When iron titanium oxide (Fe7Ti5O18) (space group #1) is calculated with r²SCAN+U+rVV10, the density is 4.86 g/cm³ and the energy above competing phases is 7 meV/atom.

When barium zinc antimonide (Ba3Zn2Sb4) (space group #12) is calculated with r2SCAN, the density is 5.63 g/cm³, the energy above competing phases is 10 meV/atom, the cohesive energy is 3.07 eV/atom and the states at Fermi level is 0.10 per eV per atom.

When Ca3Ta2O8 (space group I41/a) is calculated with r2SCAN, the density is 5.93 g/cm³, the energy above competing phases is 25 meV/atom and the cohesive energy is 6.76 eV/atom.

When the Mn-Co compound Mn4Co3 (space group #148) is calculated with r2SCAN, the density is 7.91 g/cm³, the energy above competing phases is 49 meV/atom, the cohesive energy is 4.03 eV/atom and the states at Fermi level is 0.56 per eV per atom.

We ran r2SCAN on titanium lead nitride (Ti3PbN) (space group #63) and found that its density is 7.81 g/cm³, its energy above competing phases is -11 meV/atom, its cohesive energy is 5.27 eV/atom and its states at Fermi level is 0.65 per eV per atom.

When H-LaBO3 is calculated with r2SCAN, the density is 5.11 g/cm³, the energy above competing phases is 16 meV/atom and the cohesive energy is 7.06 eV/atom. Experiment gives it a density of 5.06 g/cm³ (high-temperature monoclinic, directly measured density).

When scandium hafnium carbide (ScHf2C3) (space group #164) is calculated with r2SCAN, the density is 9.63 g/cm³, the energy above competing phases is 73 meV/atom, the cohesive energy is 7.45 eV/atom and the states at Fermi level is 0.32 per eV per atom.

We ran r2SCAN on lanthanum germanide (LaGe) (space group #63) and found that its density is 6.52 g/cm³, its energy above competing phases is -11 meV/atom, its cohesive energy is 4.85 eV/atom and its states at Fermi level is 0.63 per eV per atom.

We ran r2SCAN on Sc2S (space group Pnma) and found that its density is 3.59 g/cm³, its energy above competing phases is 81 meV/atom, its cohesive energy is 5.00 eV/atom and its states at Fermi level is 0.65 per eV per atom.

We ran r2SCAN on zirconium silicide (ZrSi2) (space group #63) and found that its density is 4.87 g/cm³, its energy above competing phases is -2 meV/atom, its cohesive energy is 5.66 eV/atom and its states at Fermi level is 0.21 per eV per atom. When it is measured, the density is 4.91 g/cm³ (C49, calculated from X-ray cell).

We ran r²SCAN+rVV10 on silver indium sulfide (AgInS2) (space group #33) and found that its density is 4.91 g/cm³, its energy above competing phases is -9 meV/atom and its cohesive energy is 3.55 eV/atom. When AgInS2 (chalcopyrite, I-42d) is measured, the density is 5 g/cm³ (low-temperature form).

When Hf2Zr2O (space group C2/m) is calculated with PBEsol, the density is 10.12 g/cm³, the energy above competing phases is 32 meV/atom and the states at Fermi level is 0.52 per eV per atom.